With MACE-MPA-0 (machine-learned potential), we obtain for Al5 Ir2 Nb1 (I4/mmm, tetragonal) a lowest Γ-point phonon frequency excluding acoustic modes (imaginary reported as negative) of 93.14 cm-1.
With PET-OMat-S (machine-learned potential), we obtain for Ga1 O5 Sr1 Ta1 (C2/c, monoclinic) (-1.5% uniaxial strain along [010]) a volume of 14 A^3/atom.
Calculations on Si3NbC2N2 (R3m) with r²SCAN yield an average DOS within approximately ±0.2 eV of the Fermi level of 0.207 states/eV per atom.
With EAM (force field), we obtain for Cu2 Fe1 Pd8 (C2/m, monoclinic) a volume of 14 A^3/atom.
Calculations on SrAuZnAs2 (I-4m2) with r²SCAN yield a heat of formation of -0.6 eV per atom.
With GGA-PBEsol, we obtain for Rh4Zn3Sn (I4/mmm) an average DOS within approximately ±0.2 eV of the Fermi level of 0.313 states/eV per atom, a modulus of rigidity (Hill average) of 86.21 GPa, an isotropic Young's modulus in the Voigt–Reuss–Hill (VRH) scheme of 226.0 GPa, a C11 of 328.7 GPa, a C12 of 107.0 GPa and a C13 of 158.1 GPa.
With HSE, we obtain for Pb3 Si5 Y4 (C2, monoclinic) a volume of 24 A^3/atom.
With r²SCAN, we obtain for Ba1 O6 Sn1 V2 (P4/mmm, tetragonal) an average DOS within approximately ±0.2 eV of the Fermi level of 0.316 states/eV per atom, a near-E_F spin polarization of 99.69 % and a highest spin magnetic moment among all atomic sites of 1.081 Bohr magnetons.
Calculations on Co1 Hf2 Si2 (C2/m, monoclinic) (+3% biaxial strain in the (001) plane) with PBEsol+DMFT yield a calculated energy band gap of 0.0 eV.
Calculations on Ag1 C2 K1 (P4_2/mmc, tetragonal) with DFT-LDA (remark: doubtful: it relaxed to a cell whose proportions differ from the given one's by over 8%) yield an electron effective mass m* of 0.29 m_0.
Calculations on ordered SbScSe1.5Te1.5 (R3m, rhombohedral) (-1.5% biaxial strain in the (0001) plane) with HSE06+D3 yield a (0001) out-of-plane strain of 0.990 %.
With r²SCAN, we obtain for Cd5 S5 Se1 Zn1 (Cm, monoclinic) a heat of formation of -0.8 eV per atom.
With LAK, we obtain for Co1 Si1 Ta1 (Pnma, orthorhombic) an average DOS within approximately ±0.4 eV of the Fermi level of 0.354 states/eV per atom.
Calculations on Ba2 In1 Sn1 (Cm, monoclinic) (-4.5% uniaxial strain along [100], other dimensions held) with DFT-LDA yield an average DOS within approximately ±0.2 eV of the Fermi level of 0.717 states/eV per atom and an average Fermi velocity of 3.466 10⁵ m/s.
With HSE, we obtain for ordered Sn0.125Ge0.125Si0.75 (P1, triclinic) (remark: doubtful: it includes the strain energy of another functional's geometry) an energy relative to the I-4 ordering of -1.721 meV/atom.
With PET-OMat-S (machine-learned potential), we obtain for K2 P2 Rb2 Zn1 (R-3m, rhombohedral) (+1.2% uniaxial strain along [1-100]) a volume of 37 A^3/atom.